{"compound": "P42/nmc-phase ZrO2 with 3.12% Y and 3.12% Gd cation substitution, compensated by vacancies on 1.56% of the O sites", "system": "fully relaxed, single Zr30YGdO63 SQS", "method": "r2SCAN+rVV10", "remark": "not checked against measurements", "smallest pseudocubic lattice constant [Å]": 5.100, "intermediate axis length of the pseudocubic unit cell [Å]": 5.107, "largest of the three pseudocubic cell lengths [Å]": 5.184}
{"compound": "Hf0.75Zr0.25O2 in the orthorhombic Pbcn structure with 3.12% Ca on the cation sublattice and 1.56% charge-compensating vacancies on the O sublattice", "system": "fully relaxed, single Hf23Zr8CaO63 SQS", "method": "DFT-PBEsol", "remark": "not checked against measurements", "smallest pseudocubic lattice constant [Å]": 4.952, "intermediate axis length of the pseudocubic unit cell [Å]": 5.199, "largest of the three pseudocubic cell lengths [Å]": 5.666}
{"compound": "non-polar orthorhombic Hf0.75Zr0.25O2 (space group Pbcn) doped with 6.25 cat.% Ti", "system": "fully relaxed, single Hf23Zr7Ti2O64 SQS", "method": "r2SCAN+rVV10", "remark": "not checked against measurements", "smallest pseudocubic lattice constant [Å]": 4.902, "intermediate axis length of the pseudocubic unit cell [Å]": 5.183, "largest of the three pseudocubic cell lengths [Å]": 5.688}
{"compound": "Pca2₁ HfO2 with 6.25% Gd on cation sites, compensated by vacancies on 1.56% of O sites", "system": "epitaxially strained to the (111) plane of the polar phase at -2% biaxial strain, in its own lowest-energy orientation, single Hf30Gd2O63 SQS", "method": "DFT (LDA)", "remark": "not checked against measurements", "smallest pseudocubic lattice constant [Å]": 4.972, "intermediate axis length of the pseudocubic unit cell [Å]": 5.000, "largest of the three pseudocubic cell lengths [Å]": 5.151}